DFT results

At the r²SCAN level, LiWN2 (space group P63/mmc) shows a volume of 9.7 Å³ per atom.

According to r²SCAN, K₂Zn₂O₃ (potassium zinc oxide) (space group P4₂/mbc, tetragonal) (ISPIN = 1) has a volume of 24.7 Å³ per atom.

According to r²SCAN, SrCaMoO₅ (strontium calcium molybdenum oxide) (space group P1̄, triclinic) has a ΔHf of -2.82 eV per atom.

At the r²SCAN level, Rh₂Se₅Si (space group P2/m, monoclinic) shows a ρ of 6.01 g/cm³, an energy above the convex hull of competing phases of -29 meV per atom and an atomisation energy per atom of 4.09 eV per atom.

At the r²SCAN level, Hf6GaSb (space group Pm-3) shows a ρ of 12.62 g/cm³, an atomisation energy per atom of 5.69 eV per atom and a DOS at the Fermi level of 1.016 per eV per atom.

According to PBEsol+DMFT at 600 K with a fixed double counting, paramagnetic, GeN₄V₂ (space group Fd3̄m, cubic) (double counting: fixed, bands: pbesol, kelvin: 600) has a paramagnetic DMFT band gap of 0.0 eV, an effective mass enhancement from dynamical mean-field theory of 1.46, a γ_DMFT per f.u. of 19.7 mJ/(mol K²), a max. long-lived local moment mz (DMFT, PM phase) of 0.36 μ_B and a max. local √⟨m_z²⟩ (DMFT) of 1.67 μ_B.

At the r²SCAN level, BaMg₂In₂N₄ (barium magnesium indium nitride) (space group P4/m, tetragonal) shows a theoretical band gap of 1.33 eV.

According to r²SCAN, CoSnO₃ (cobalt tin oxide) (space group R3c, rhombohedral) has a volume of 11.2 Å³ per atom.

At the r²SCAN level, ScRuSn2 (space group Pnnm) shows a volume of 20.0 Å³ per atom.

At the r2SCAN+U level, Co₃Fe₇O₁₆Sb (space group P6₃mc, hexagonal) shows a B0 of 176 GPa.

At the HSE level, Li₄AgO₃ (lithium silver oxide) (space group Pmmm, orthorhombic) shows a theoretical Eg^dir of 2.31 eV, a ρ of 3.90 g/cm³ and an energy above the convex hull of competing phases of 71 meV per atom.

At the r²SCAN level, ClF₅ (space group I4, tetragonal) shows a volume of 14.6 Å³ per atom.

At the r²SCAN level, ZnMoN₂ (zinc molybdenum nitride) (space group P6₃mc, hexagonal) shows a B0 of 259 GPa.

According to r2SCAN+rVV10, AsBrNiZn (space group P3̄m1, trigonal) has a ΔHf of -0.48 eV per atom.

At the r²SCAN level, BeNi4Al6SiO16 (space group I-42d) shows a B0 of 222 GPa.

According to r2SCAN+rVV10, InTe₂ (indium telluride) (space group P2₁/c, monoclinic) has a theoretical Eg^dir of 0.89 eV.

According to r²SCAN, AgPdNbO4 (space group Ama2) (no spin) has a volume of 12.6 Å³ per atom.

At the r²SCAN level, Zn₂AuO₃ (zinc gold oxide) (space group C2/m, monoclinic) shows a volume of 12.6 Å³ per atom.

At the r2SCAN+rVV10 level, InBi (space group Pnnm) shows a ΔHf of 0.00 eV per atom.

At the r²SCAN level, Ga₂WN₄ (gallium tungsten nitride) (space group Pmn2₁, orthorhombic) shows a net spin moment of 0.00 μB/atom.

At the r²SCAN level, In₄WO₅ (indium tungsten oxide) (space group P1̄, triclinic) shows a ρ of 7.47 g/cm³, an energy above the convex hull of competing phases of 57 meV per atom, an atomisation energy per atom of 4.68 eV per atom and a DOS at the Fermi level of 0.20 per eV per atom.

At the r²SCAN level, Ti10FeSb5 (space group I422) shows a ΔHf of -0.53 eV per atom.

At the r²SCAN level, TlBiTe2 (space group R-3m) shows a theoretical band gap of 0.00 eV.

According to r²SCAN, TiCr₂Ir₃ intermetallic (space group P2/c, monoclinic) has a ΔHf of -0.48 eV per atom.

According to r²SCAN, MgBeWMoN4 (space group R3m) has a ΔHf of -0.94 eV per atom.

According to r2SCAN+U, BiCdFeO₆Sr (space group Pc, monoclinic) has a net spin moment of 0.00 μB/atom.

At the r²SCAN level, O₆SbYZr (space group Pca2₁, orthorhombic) (ISPIN = 1) shows a ρ of 5.84 g/cm³ and an atomisation energy per atom of 6.17 eV per atom.

At the r²SCAN level, Ni₈Ga₇Ge (nickel gallium germanide) (space group R3, rhombohedral) shows a net spin moment of 0.00 μB/atom.

At the r²SCAN level, Nb₂Se₃ (niobium selenide) (space group P6₃22, hexagonal) shows a B0 of 86 GPa.

According to GGA-PBEsol, Ni₂Pd₇Te (nickel palladium telluride) (space group P3̄, trigonal) has a ρ of 11.37 g/cm³, an energy above the convex hull of competing phases of 58 meV per atom and a DOS at the Fermi level of 1.22 per eV per atom.

At the r2SCAN+rVV10, quasi-harmonic to first order level, CsCuTe₄ (cesium copper telluride) (space group P2₁2₁2₁, orthorhombic) shows a r²SCAN orientation-averaged coefficient of linear thermal expansion at 300 K of 23.8 ×10⁻⁶ K⁻¹, a mode-averaged Grüneisen parameter at 300 K calculated with the r²SCAN functional of 1.03 and an isochoric temperature derivative of pressure at 300 K from r2SCAN of 1.19 MPa/K.

According to r²SCAN, LaTh₃Fe₈Ge₈ (lanthanum thorium iron germanide) (space group P4/mmm, tetragonal) has a net spin moment of 0.00 μB/atom.